Simulation summary

When the reaction HfCp(NMe2)3 → C11H22HfN3* + H* (by C-H scission; HfCp(NMe2)3 = (cyclopentadienyl)tris(dimethylamido)hafnium) at a full inhibitor layer of iodoethane (bound by EtI → C2H5* + I*; 2.7 per nm²), less one molecule per cell, on bare (111) face of copper (1.48 nm² supercell, gas pressure 10 Pa) is calculated with transition-state theory on r2SCAN+rVV10 (remark: not checked against measurements; with estimated vibrations), the E$_a$(from adsorbed state, 250 °C) in the Arrhenius rate law is 0.59 eV, the log10(A / s⁻¹) for the reaction from the adsorbed state at 250 °C is 12.7, the log10 of the first-order rate constant for reaction of the adsorbed species, in s⁻¹, at 250 °C is 7.1 and the log10 of the reactive sticking probability at 250 °C is -1.7.

We ran transition-state theory on rev-vdW-DF2//r2SCAN+rVV10 on the reaction Hf(NMe2)4 → C8H23HfN4* + H* (by C-H scission; Hf(NMe2)4 = tetrakis(dimethylamido)hafnium) at a full inhibitor layer of trimethoxy(propyl)silane (bound by Si(nPr)(OMe)3 → SiC5H13O2* + CH3O*; 1.3 per nm²) on clean TiSi$_2$(001) with the C54 structure (1.57 nm² supercell, gas pressure 10 Pa) (remark: not checked against measurements; an unconfirmed saddle; the slab has a lower form; with estimated vibrations) and found that its E$_a$(from adsorbed state, 250 °C) in the Arrhenius rate law is 0.90 eV, its log10 of the first-order rate constant for reaction of the adsorbed species, in s⁻¹, at 250 °C is -0.5, its common logarithm of the rate coefficient for the reverse process (per second) at 250 °C is 10.4 and its log10 of the reactive sticking probability at 250 °C is -14.2.

When the reaction C8H18O3P* + H2 → OctPO3H2 + H* at a full inhibitor layer of octylphosphonic acid (bound by OctPO3H2 + OH* → PC8H18O3* + H2O; 0.7 per nm²) on methylated amorphous SiO2 (a model of SiOCH), with 2.8 Si-CH3 and 1.4 OH per nm² (1.45 nm² cell, gas at 10 Pa) is calculated with transition-state theory on r2SCAN+rVV10 (remark: this method missed its lab check on layers' densities and losses; crowded by its periodic images; one patch of a glass that a learned potential made; the slab may have a lower form), the E$_a$(from adsorbed state, 250 °C) in the Arrhenius rate law is 1.51 eV, the log10(A / s⁻¹) for the reaction from the adsorbed state at 250 °C is 10.7, the log10 of the first-order rate constant for reaction of the adsorbed species, in s⁻¹, at 250 °C is -3.9, the common logarithm of the rate coefficient for the reverse process (per second) at 250 °C is 8.9 and the log10 of the reactive sticking probability at 250 °C is -16.7.

We ran transition-state theory on rev-vdW-DF2//r2SCAN+rVV10 on the reaction [C5H7O2]* + TiCl4 → Cl* + [C5H7O2]TiCl3* at a full inhibitor layer of acetylacetone (enol) (bound by Hacac → C5H7O2* + ½ H2; 3.4 per nm²) on clean TiN(100) surface (1.78 nm² supercell, gas pressure 10 Pa) (remark: not checked against measurements; from a constrained structure, not a true saddle; the adsorbed precursor is ionized, so this holds only at about one per cell; the top may be a constrained point on the way into the layer; with estimated vibrations) and found that its E$_a$(from adsorbed state, 250 °C) in the Arrhenius rate law is 1.93 eV, its log10 of the first-order rate constant for reaction of the adsorbed species, in s⁻¹, at 250 °C is -7.1 and its log10(r$_{fwd}$ / s⁻¹) per site at 250 °C, reverse reaction neglected is -12.6.

We ran transition-state theory on HSE06-D3(BJ)//r2SCAN+rVV10 on the reaction N-H* + MoO2Cl2 → N-MoO2Cl* + HCl at a full inhibitor layer of dichlorodimethylsilane (bound by SiMe2Cl2 + H* → SiC2H6Cl* + HCl; 2.6 per nm²) on amorphous Si$_3$N$_4$ with surface densities of 4.3 NH$_2$ and 4.3 NH per nm² (1.16 nm² supercell, gas pressure 10 Pa) (remark: not checked against measurements; its edge-sharing tetrahedra may be unusually reactive; one patch of a glass that a learned potential made; the slab has a lower form; with estimated vibrations) and found that its E$_a$(from adsorbed state, 400 °C) in the Arrhenius rate law is 1.30 eV, its log10 of the first-order rate constant for reaction of the adsorbed species, in s⁻¹, at 400 °C is 3.5, its common logarithm of the rate coefficient for the reverse process (per second) at 400 °C is 9.7 and its log10 of the reactive sticking probability at 400 °C is -8.1.

When the reaction [C6H5N]H* + HfCp2Me2 → [C6H5N]Hf(C5H5)2Me* + CH4 (HfCp2Me2 = bis(cyclopentadienyl)dimethylhafnium) at a full inhibitor layer of aniline (bound by aniline → C6H6N* + ½ H2; 2.0 per nm²) on bare (110) face of tungsten (1.48 nm² supercell, gas pressure 10 Pa) is calculated with transition-state theory on rev-vdW-DF2//r2SCAN+rVV10 (remark: not checked against measurements; with estimated vibrations), the E$_a$(from adsorbed state, 250 °C) in the Arrhenius rate law is 0.65 eV, the log10 of the first-order rate constant for reaction of the adsorbed species, in s⁻¹, at 250 °C is 3.8, the common logarithm of the rate coefficient for the reverse process (per second) at 250 °C is -5.9, the log10 of the desorption rate constant of the gaseous product in s⁻¹ at 250 °C is 12.7 and the log10 of the reactive sticking probability at 250 °C is -7.1.

We ran transition-state theory on ωB97M-V//r2SCAN+rVV10 on the reaction O-H* + Ru(EtCp)2 → O-Ru(EtCp)* + EtCpH (Ru(EtCp)2 = bis(ethylcyclopentadienyl)ruthenium) at a full inhibitor layer of 3-hexyne (bound by hexyne + H* → C6H11*; 2.5 per nm²), less one molecule per cell, on amorphous HfO$_2$ with 6.7 OH/nm² (1.19 nm² supercell, gas pressure 10 Pa) (remark: not checked against measurements; crowded by its periodic images; from a constrained structure, not a true saddle; one patch of a glass that a learned potential made; with estimated vibrations) and found that its E$_a$(from adsorbed state, 250 °C) in the Arrhenius rate law is 2.54 eV and its log10 of the first-order rate constant for reaction of the adsorbed species, in s⁻¹, at 250 °C is -12.0.

When the reaction HfCl4 → HfCl3* + Cl* at a full inhibitor layer of 1,2,4-triazole (bound by triazole → C2H3N3*; 3.8 per nm²) on bare Ru(0001) (1.57 nm² cell, gas at 10 Pa) is calculated with transition-state theory on optB88-vdW//r2SCAN+rVV10 (remark: not checked against measurements; an unconfirmed saddle; the inhibitors move aside, over an unknown barrier; with estimated vibrations), the E$_a$(from adsorbed state, 250 °C) in the Arrhenius rate law is 0.83 eV, the log10 of the first-order rate constant for reaction of the adsorbed species, in s⁻¹, at 250 °C is 5.1, the common logarithm of the rate coefficient for the reverse process (per second) at 250 °C is 7.7 and the log10(r$_{fwd}$ / s⁻¹) per site at 250 °C, reverse reaction neglected is 4.1.